First-principles data

The reaction O-H* + SiH2I2 → O-SiH2I* + HI on a-SiO₂ (4.1 OH/nm²) (1.45 nm² slab cell, gas phase at 10 Pa) was studied in transition-state theory on optB88-vdW//r2SCAN+rVV10 (remark: r2SCAN+rVV10 missed its lab check on sticking probabilities; one patch of a glass that a learned potential made; the slab has a lower form), where its Arrhenius activation energy at 250 °C, relative to the adsorbed state equals 0.99 eV, its log10[k(250 °C)/s⁻¹] for the adsorbed precursor state reacting equals 2.0, its log10(k_rev/s⁻¹) at 250 °C equals 1.9 and its lg of the reactive collision probability at the surface at 250 °C equals -7.1.

The reaction N-H* + Ge2H6 → N-GeH3* + GeH4 on non-crystalline Si₃N₄ with 4.3 surface NH₂ and 4.3 surface NH per square nanometer (1.16 nm² slab cell, gas phase at 10 Pa) was studied in transition-state theory on optB88-vdW//r2SCAN+rVV10 (remark: r2SCAN+rVV10 missed its lab check on sticking probabilities; its edge-sharing tetrahedra may be unusually reactive; one patch of a glass that a learned potential made; the slab has a lower form), where its Arrhenius activation energy at 250 °C, relative to the adsorbed state equals 1.34 eV, its log10[k(250 °C)/s⁻¹] for the adsorbed precursor state reacting equals -0.6, its log10(k_rev/s⁻¹) at 250 °C equals 0.2 and its lg of the reactive collision probability at the surface at 250 °C equals -12.4.